Simulation summary

formula & symmetry & system & functional & remark & result \\
\hline
individual Hf adatom at the Rh(111) B-step with triangular microfacets & - & - & transition-state theory on RPBE with PBEsol's prefactor & the same calculation in r2SCAN+rVV10 missed its lab check on barriers & downhill hop rate across the step edge, per path, 25 °C 1.4e-05 s⁻¹; downhill hop rate across the step edge, per path, 100 °C 0.038 s⁻¹; downhill hop rate across the step edge, per path, 250 °C 310 s⁻¹; downhill hop rate across the step edge, per path, 400 °C 47000 s⁻¹ \\
bare (111) surface of cubic bixbyite In$_2$O$_3$ & - & C atom (bonded to H and 2 C; one of 3 alike) of intact adsorbed pyridine, surface concentration Γ = 0.56 nm⁻² & r2SCAN+rVV10 & - & interatomic distance between bonded C and H atoms 1.08 Å; d$_{min}$(C–C) 1.38 Å; max. C-C bond distance 1.39 Å; height h above the top non-H atom of the adsorbate-free slab 2.2 Å \\
a-InGaZnO$_4$ (6.9 OH/nm²) & - & band of the Ga-O stretch of OH bonded to Ga (the lower in wavenumber of 2 such; one mode per cell) at the reacting site before the step O-H* + TiCl4 → O-TiCl3* + HCl, simulation cell of 1.2 nm² & DFT (PBEsol) & not checked against measurements; one small patch, and a learned potential made the glass; rough, from few k-points & per-cell infrared absorption intensity summed over x and y in the surface plane 3.0 km/mol \\
dissociation of adsorbed SiH$_3$Cl into SiH$_3$* and Cl* on the Ni/Si-terminated (111) surface of NiSi at an EtCp precoverage of 1.9 nm⁻² & - & A = 1.54 nm² & r2SCAN+rVV10//rev-vdW-DF2 & not checked against measurements; an adsorbed state may be short-lived & reaction energy at infinite separation of the adsorbed species -1.27 eV \\
the transition state of the gas-phase ligand exchange WCl5 + GeH4 → WHCl4 + GeH3Cl & - & doublet path & ωB97X-D3(BJ) & - & Ge···Cl separation in the nascent bond 2.47 Å; MBO of the forming Ge–Cl bond 0.50 \\
Zn$_4$SeS$_3$ & No. 215 & O incorporated on the Se sublattice (OSe), atomically ordered alloy, each species in equilibrium with its pure elemental phase & rev-vdW-DF2 with HSE06 band edges & not checked against measurements & ΔH$_f$ (E$_F$ = E$_{VBM}$ + E$_g$/2) -1.24 eV; equilibrium charge state for a mid-gap Fermi level 0.00 e \\
amorphous oxide of In and Ga in the atomic ratio 1:5 & - & O atom (bonded to 1 In and 2 Ga at 1.85 to 2.23 Å), defect-free quenched configuration #5 & LAK on r2SCAN geometries & such values missed their lab check; a learned potential made the glass & nuclear quadrupole coupling constant C_Q of ¹⁷O 4.31 MHz \\
amorphous oxide of In and Zn in the atomic ratio 1:2 & - & Zn atom (bonded to 4 O; 3.10 Å from the defect) at an O vacancy (charge +2; the missing O was bonded to 2 In and 2 Zn; nearest metals Zn at 2.2 Å, In at 2.5 Å, In at 2.6 Å, Zn at 2.7 Å and Zn at 3.1 Å) & DFT (r2SCAN) & such values missed their lab check; a learned potential made the glass; the sign means little, as η is near 1 & C_Q(⁶⁷Zn) 16.9 MHz; quadrupolar asymmetry parameter η$_Q$ 0.95 \\
bare Ti(0001) & - & Cl atom (in Cl4Mo; bonded to Mo, and to 2 Ti of the surface) of the adsorbed product of the step MoCl5 → MoCl4* + Cl*, coverage 0.84 per nm² & r2SCAN on r2SCAN+rVV10 geometries & the product may have lower forms & ground-state QTAIM charge of Cl -0.73 e; Q$_{Bader}$ of Cl (final state, incl. core-hole charge) -0.14 e; change in adsorbate Bader electron population from the ground state to the core-hole state (overestimates electron transfer) 0.59 \\
alpha-quartz GeO$_2$ & - & Rh incorporated on the Ge sublattice (RhGe), Δμ$_i$ = 0 for all elements, relative to the elemental phases & rev-vdW-DF2 with HSE06 band edges & not checked against measurements & ΔH$_f$ (E$_F$ = E$_{VBM}$ + E$_g$/2) 5.45 eV; equilibrium charge state for a mid-gap Fermi level 0.00 e \\
the aqueous cleavage of the Hf-O bond of HfF3-OSi(OH)3 (a cluster model of a silicate of Hf) by H3PO4 & - & 3 further explicit waters, etchant at 1 mol/L, a path on which the metal first binds the new group & r2SCAN-D4/SMD//B3LYP-D4 & this method missed its lab check; the metal has fewer neighbors than in many solids, so may react far more easily than its film; the metal may hold too few waters; ωB97M-V's barriers on metals are below measured ones; forms with a further bridge, which can be much lower, were left out & Gibbs free energy barrier at 25 °C (largest rise from the reactants or any preceding minimum) 40.3 kJ/mol; log10 of the per-bond transition state theory rate in s⁻¹ at 25 °C in 1 M etchant 5.7 \\
a free-standing (001) film of 6 cation layers cut from antipolar orthorhombic (Pbca) ZrO2 & - & indexed on a 10.1 × 5.3 × 5.1 Å cell, with 2 × (O replaced by 2 F) on each face per 53 Å² cell & r2SCAN+rVV10 & not checked against measurements & effective coordination number (ECoN) of cation layer 1, counted from the surface (average of the two surfaces) 5.5; effective coordination number (ECoN) of cation layer 2, counted from the surface (average of the two surfaces) 6.8; effective coordination number (ECoN) of cation layer 3, counted from the surface (average of the two surfaces) 6.8 \\
bare (0001)-oriented β-Si$_3$N$_4$ surface & - & F atom (bonded to C, and to Si of the surface) of intact adsorbed CHF3, surface concentration Γ = 0.67 nm⁻² & HSE06 ΔSCF on r2SCAN+rVV10 geometries & not checked against measurements; the surface is metastable, as it has a lower form; at best metastable, as a reacted form is lower; less sure, as electrons probably drifted into a level that the hole pulls down & chemical shift ΔE$_b$ of the fluorine 1s binding energy relative to fluorine bonded to carbon in CHF$_3$ vapour -0.62 eV \\
CoCl$_2$ + Si$_2$H$_6$ → Co(SiH$_3$)$_2$Cl$_2$ (gas phase, oxidative addition) & - & - & CCSD(T)//ωB97X-D3(BJ) & the same calculation in ωB97M-V missed its lab check on transition metals' reaction enthalpies; a large T1 diagnostic; a species has a lower, rearranged form; the bond is only partly broken in the product; a species is a high-lying doublet, not what would really form & Δ$_r$H(298 K) 56.0 kJ/mol \\
the gas-phase dissociative electron attachment e⁻ + CoCp(CO)(thf) → Co(CO)(thf)⁻ (as loosely held pieces) + Cp & - & thf: tetrahydrofuran & PBE0-D3(BJ)//ωB97X-D3(BJ) & not checked against measurements; a ground state's spin is unsure & thermodynamic threshold energy at 0 K 3.20 eV \\
free pair of neutral tantalum and lead atoms & - & for the lowest-energy unrestricted determinant found & scalar-relativistic MP2 & less sure, as one determinant describes the pair poorly; unlike r2SCAN's & net number of unpaired spins at a separation of 1.6 Å 1 \\
single Cu adatom on Al(111) with Pd in a quarter of its top layer & - & - & transition-state theory on RPBE with r2SCAN+rVV10's prefactor & not checked against measurements; a lower route may have been missed; a lower site may have been missed; the adatom is metastable, as it's lower once it enters or rearranges the surface; the adatom is partly embedded, or the surface buckles under it; probably depends on the cell's size; the added element's arrangement is assumed & single-path hopping rate in the most favorable direction at 25 °C 470000 s⁻¹; single-path hopping rate in the most favorable direction at 100 °C 1.2e+07 s⁻¹; single-path hopping rate in the most favorable direction at 250 °C 4.8e+08 s⁻¹; single-path hopping rate in the most favorable direction at 400 °C 3.7e+09 s⁻¹ \\
NbN (niobium nitride) & No. 187 & Ir diffusion via vacancies, Nb-substitutional, in a pair with V_Nb, rich limits at Δμ$_i$ = 0 or zero vacancy formation energy, whichever is reached first, without other compounds & PBEsol on r2SCAN geometries & the same calculation in r2SCAN missed its lab check; diffusion in real samples may be far faster & E$_a$ for diffusion, equilibrium c$_v$, Nb-rich 5.79 eV; E$_a$ for diffusion, equilibrium c$_v$, N-rich 3.13 eV \\
the aqueous cleavage of the Ge-Si bond of GeH3-SiH3 (a cluster model of SiGe) by F⁻ with NH4⁺ & - & 3 further explicit waters, etchant at 1 mol/L, its parts already together, direct path with no adduct & r2SCAN-D4/SMD//B3LYP-D4 & this method missed its lab check; no saddle was found, so a constrained structure stands in for it & Gibbs free energy change from the isolated reactants to the first transition state, where the germanium–fluorine bond forms and the germanium–silicon bond breaks, at 25 °C 166.4 kJ/mol; ΔG(separated reactants → transition state 2) for forming the Ge–O bond at 25 °C 170.0 kJ/mol \\
gaseous GeCl3(NiPr2) & - & name: trichloro(diisopropylamino)germane & G0W0@ωB97X-D3(BJ)//ωB97X-D3(BJ) & not checked against measurements & binding energy of occupied level 19, counted from the highest, with levels of like energy grouped 20.3 eV; binding energy of occupied level 20, counted from the highest, with levels of like energy grouped 22.6 eV; binding energy of occupied level 21, counted from the highest, with levels of like energy grouped 23.7 eV; binding energy of occupied level 22, counted from the highest, with levels of like energy grouped 24.9 eV; binding energy of occupied level 23, counted from the highest, with levels of like energy grouped 25.2 eV; binding energy of occupied level 24, counted from the highest, with levels of like energy grouped 26.0 eV \\
clean Ru(10$\bar{1}$0) surface with adsorbed CH3CO2H & - & undissociated, 1.09 molecules/nm² & r2SCAN+rVV10 & - & shortest bond from adsorbate O to surface Ru 2.06 Å; shortest bond from adsorbate C to surface Ru 2.12 Å; largest change in carbon-oxygen bond length on adsorption 0.113 Å; largest change in carbon-hydrogen bond length on adsorption 0.005 Å; largest change in oxygen-hydrogen bond length on adsorption 0.004 Å \\
Mo(110)/m-HfO$_2$(010)/Mo(110) stack with 5.6 extra O atoms per nm² & - & O atom (bonded to 2 Hf at 2.10 to 2.11 Å and 2 Mo at 2.12 to 2.18 Å; 2.6 Å from the defect's centre; 1.7 Å into the monoclinic HfO2(010) from the electrode's outer plane) at interstitial O (1.5 Å outside the electrode's outer plane) in a stack & PBEsol ΔSCF on r2SCAN geometries & atoms' shifts narrowly missed their lab check; one small model of the interface; the shift's zero is unsure by a few tenths of an eV & O 1s core-level shift relative to the mean binding energy 3 to 5.5 Å from the metal in defect-free monoclinic HfO$_2$(010) -0.32 eV; initial-state binding-energy shift ΔE$_{init}$ of O 1s w.r.t. the site average in pristine m-HfO$_2$(010) at a distance of 3 to 5.5 Å from the metal 0.18 eV; final-state (screening) component of the O 1s binding-energy shift with respect to the mean peak position 3–5.5 Å from the metal in monoclinic HfO$_2$(010) without the defect -0.50 eV \\
A-La$_2$O$_3$ & - & N incorporated on the O sublattice (NO), total magnetic moment 0 μB for q = +7 and 1 μB for q = +6, metastable configuration at q = +6 & HISS & it has rearranged away from the named sites; one charge is never the lowest (negative U); an unsure charge correction; the host also self-traps holes; such values missed their lab check & vertical emission energy for radiative capture of a hole by the defect in charge state +6 3.02 eV; vertical photoionization energy for hole emission from charge state +7 5.50 eV \\
Ni(cyclo[CCHCHCHCH])(CH2CHCH2) adsorbed on Al-terminated NiAl(100) & - & - & rev-vdW-DF2 & an adsorbate's ring lies on the surface, and has nearly left its metal & shortest Ni–Al bond length between adsorbate and surface 2.40 Å; shortest adsorbate-surface Ni-Ni bond length 2.67 Å; shortest C–Al bond length between adsorbate and surface 2.29 Å; d$_{max}$(Ni-C) within the adsorbate 2.19 Å; longest C–C bond in the adsorbed species 1.45 Å \\
amorphous oxide of In and Ga in the atomic ratio 3:1 & - & O atom (of a hydroxyl; neighbours Ga at 2.05 Å (which has 5 O), In at 2.20 Å (6 O), In at 2.47 Å (5 O); H at 1.000 Å; 1.0 Å from the defect) at interstitial H (charge +1; as a hydroxyl; nearest metals Ga at 2.4 Å, In at 2.6 Å, In at 2.7 Å, In at 2.9 Å and In at 3.1 Å), 1 eV line broadening, absolute energy scale set by the measured peak of ZnO & r2SCAN with a full core hole & such values missed their lab check; a learned potential made the glass & X-ray absorption onset E$_{onset}$ at the O K edge (0.25 Mb criterion) 533.26 eV; E$_{centroid}$ (O K-edge XAS, 528–548 eV) 539.32 eV; energy position of peak 1 of 2 in the O K-edge X-ray absorption near-edge structure 535.4 eV; O K-edge photoabsorption peak location (no. 2 of 2) 538.9 eV \\
wurtzite GaN & No. 186 & Ge incorporated on the Ga sublattice next to the N self-interstitial (Ge$_{Ga}$–N$_{i}$), charge +1, C1 but nearly Cs symmetry, local vibrational mode: the highest of 4, mainly a stretch of N-N & DFT (r2SCAN) & - & ν$_{harm}$(¹⁵N) − ν$_{harm}$(¹⁴N) for isotopic substitution of the defect N -21.5 cm⁻¹; harmonic isotopic shift on substituting ¹⁵N for ¹⁴N at a site 1.34 Å from the defect's N -20.8 cm⁻¹ \\
amorphous oxide of In and Ga in the atomic ratio 1:1 & - & Ga atom (bonded to 5 O; 3.22 Å from the defect) at interstitial H (charge +1; as a hydroxyl; nearest metals Ga at 2.5 Å, In at 2.6 Å, Ga at 2.6 Å, Ga at 2.7 Å and In at 2.8 Å) & DFT (r2SCAN) & such values missed their lab check; a learned potential made the glass; includes a lasting rearrangement of the glass & ⁷¹Ga QCC (C_Q) -17.8 MHz; quadrupolar asymmetry parameter η$_Q$ 0.68 \\
Pd substituting for one Si atom at a depth of 3.0 Å in Co/Si-terminated CoSi(100) & - & - & rev-vdW-DF2 & - & z(Pd) − z(top atoms of clean surface) -2.93 Å; Pd offset from the lattice site 0.06 Å; distance from the palladium atom to its nearest cobalt neighbor 2.49 Å; distance from the palladium atom to its nearest silicon neighbor 2.60 Å; net Bader charge of Pd -0.46 e; largest shift in a host atom's position 0.33 Å \\
clean W(110) surface & - & one impact of a neutral 75 eV Ar atom, at normal incidence, lateral offsets 0.87 Å from W at the top and 0.84 Å from W 2.1 Å down from the top, surface at 0 K, at F$_{max}$ on the projectile & RPBE on r2SCAN geometries & not checked against measurements; one trajectory, not a mean & potential energy U, with U = 0 for the slab at rest and the projectile infinitely far away 40.86 eV \\
diamond-cubic Ge & - & substitutional Sb atom next to a substitutional Si atom (SbGe–SiGe), at the measured lattice, charge +1, C3v symmetry, local vibrational mode: the highest of 2, 2-fold degenerate & hybrid DFT (HSE06) & - & vibrational wavenumber in the harmonic approximation using a cell with 64 sites and a single k point 398 cm⁻¹ \\
aqueous cleavage of the Sn-O bond of Sn(CH3)(OH)2-OSn(OH)2CH3 (a cluster model of a tin-oxo resist) by HO2⁻ (keeping its O-O bond) & - & pathway other than the lowest located, new ligand first coordinates at the metal center, 3 additional waters treated explicitly, 1 molar etchant & ωB97M-V/C-PCM//B3LYP-D4 & this method missed its lab check; the metal has fewer neighbors than in many solids, so may react far more easily than its film; the metal may hold too few waters; ωB97M-V's barriers on metals are below measured ones; forms with a further bridge, which can be much lower, were left out & Gibbs free energy barrier at 25 °C (largest rise from the reactants or any preceding minimum) 43.4 kJ/mol \\
acetic acid adsorbed on hydroxylated MgO(111), with 13.1 bridging OH per nm² & - & coverage 1.09 per nm², intact & HSE06-D3//r2SCAN+rVV10 & not checked against measurements & energy of adsorption, negative when adsorption is favorable -0.90 eV \\